- LaAlWO<sub>6</sub> (P312, trigonal): mBEEF m<sub>e</sub>* 1.33 m_0
- Rb2YScS4 (P2/m): r²SCAN (remark: doubtful) m<sub>e</sub>* 0.68 m_0
- BaPb4SnS6 (C2/m): r²SCAN m<sub>e</sub>* 0.22 m_0
- Ca<sub>2</sub>SeF<sub>2</sub> (I4/mmm, tetragonal): GLLB-SC m<sub>e</sub>* 1.27 m_0